Ti4CN in Cmmm by r2SCAN → electronic density of states near the Fermi level (within about 0.4 eV) 0.499 states/eV per atom
ZnPb in Pm-3m, neutral Zn-on-Pb antisite, 32-atom cell by r2SCAN → electronic density of states near the Fermi level (within about 0.4 eV) 0.421 states/eV per atom
theta-Al2Cu by PBE → electronic density of states near the Fermi level (within about 0.4 eV) 0.350 states/eV per atom
Hf3Si2 in P4/mbm, zirconium atom occupying a hafnium lattice site (Zr_Hf) (6-fold site), 16.7% Zr by TPSS → electronic density of states near the Fermi level (within about 0.4 eV) 0.676 states/eV per atom
kotulskite (PdTe) in P6_3/mmc, silver atom occupying a palladium lattice site (Ag_Pd), 1 in 16 by WC → electronic density of states near the Fermi level (within about 0.4 eV) 0.509 states/eV per atom
NbSiC2 in R3m, phosphorus atom occupying a carbon lattice site (P_C) (next to 3 Nb and 1 Si), 1 in 14 by LDA → electronic density of states near the Fermi level (within about 0.4 eV) 0.418 states/eV per atom
TaW3S7Se in P3m1 by optB88-vdW → electronic density of states near the Fermi level (within about 0.4 eV) 0.179 states/eV per atom
TiHfNbC3 in P3m1 by PBE+SOC → electronic density of states near the Fermi level (within about 0.4 eV) 0.260 states/eV per atom